Simulation summary

Calculations on an isolated sheet of Sn<sub>3</sub>Se<sub>5</sub>S with DFT (PBE) (remark: doubtful) yield an ionisation energy of 6.09 eV.